Calculated properties

kalsilite-type KFeSiO4 by r²SCAN+U+rVV10 → ΔH_f -2.41 eV/atom